Calculated properties

Formula & Space group & System & Theory & Computed E_g [eV] & experimental value \\
\hline
cubic CdSe & F-43m & - & GGA-PBEsol & 0.43 & band gap = 1.7 eV (zincblende, 300 K) \\
LiBaGaP2 & I-4m2 & -2% uniaxial strain along [001] & HSE06@PBE & 0.85 & - \\
marcasite-type FeSe2 & Pnnm & (010) plane strained biaxially by +2%, remaining dimensions unchanged & GGA-PBEsol & 0.25 & unstrained FeSe2 (Pnnm): band gap = 0.9 eV \\
CaCu5-type YCu5 & P6/mmm & - & optB88-vdW & 0.00 & - \\
SnBa2GeSe4 & - & two-dimensional (2D) nanosheet & HSE06@PBE & 0.66 & - \\
NiCoHfSi2 & I-4m2 & +1.2% [001]/[110] shear strain & GGA-PBEsol & 0.00 & - \\
NbMoAl4 & F222 & at 15 GPa & GGA-PBE & 0.00 & - \\
AlInCu2Pt2 & P-6m2 & - & GGA-PBE & 0.00 & - \\